Simulation summary

Calculations on rhombohedral Si5C3Ge2 (#160) ((0001) plane strained biaxially by +3%, remaining dimensions unchanged) with DFT (PBE) yield a mean density of states in a window of roughly ±0.2 eV centred on E_F of 0.207 states/eV per atom and an average of the two in-plane principal stresses (tension taken as positive) of 5.832 GPa.
Calculations on MnP-type FeP (#62) (under biaxial strain of +3% in the (010) plane) with DFT (PBE) (remark: doubtful) yield a mean density of states in a window of roughly ±0.2 eV centred on E_F of 0.165 states/eV per atom.
With DFT (PBEsol), we obtain for orthorhombic titanium selenide TiSe (#62) a mean density of states in a window of roughly ±0.2 eV centred on E_F of 0.544 states/eV per atom.
Calculations on orthorhombic Sr2GaMnO5F (#47) with DFT (PBE) (remark: not the ground state; doubtful) yield a mean density of states in a window of roughly ±0.2 eV centred on E_F of 0.086 states/eV per atom and a spin polarization P close to the Fermi level of 81.82 %.